First-principles data

Pd2AuSbSn [P3m1] was studied in DFT (PBE), where its DOS within ~0.2 eV of EF equals 0.396 states/eV per atom. Cu3Au-type PdCu3 was studied in vdW-DF-cx, where its DOS within ~0.2 eV of EF equals 0.358 states/eV per atom. Within PW91, NaZnSb [P4/nmm] (+2% biaxial strain in the (001) plane, other dimensions held) is found to have a DOS within ~0.2 eV of EF of 0.131 states/eV per atom. Ti2AlC MAX phase (at 10 GPa) was studied in DFT (PBEsol), where its DOS within ~0.2 eV of EF equals 0.335 states/eV per atom.